formula	symmetry	case	method	remark	result
PdSe6I2	-	sheet	HSE12s	-	valence band maximum below the vacuum level 6.30 eV
Au3Sb2	Ibam, #72	(010) facet, 22.7 Å film	r²SCAN	-	electron work function 4.71 eV
ScBi2SbSe6	Cm, #8	isolated sheet, 1 layer	HISS	-	calculated minimum direct energy gap 1.996 eV; reciprocal of the direction-averaged inverse hole effective mass 0.674 mₑ
Ta2NbW3	Cmmm, #65	(010) facet, 20.4 Å film	r²SCAN	-	average nearest-neighbor distance ⟨dNN⟩ 2.767 Å; slab thickness between the outermost nuclei 18.20 Å; shortest nearest-neighbor distance 2.731 Å
TiVRuSn	F-43m	-	HSE12s	-	maximum atom-resolved spin moment 2.729 Bohr magnetons
phi-AgIn2	I4/mcm, #140	Co_Ag, 1 in 8	r2SCAN+rVV10	-	substitutional energy 0.62 eV
Fe5Si	P-3m1, #164	(10-10) facet, 6.8 Å film	PBEsol	-	average DOS within approximately ±0.2 eV of the Fermi level 0.917 states/eV per atom; spin polarization around the Fermi energy -22.87 %; maximum atom-resolved spin moment 2.574 Bohr magnetons
Ti4SnBiN2	P-6m2, #187	(11-20) facet, 4.8 Å film	HSE12	doubtful: the k-mesh, or the interpolation on it, may be too coarse	electron work function 3.80 eV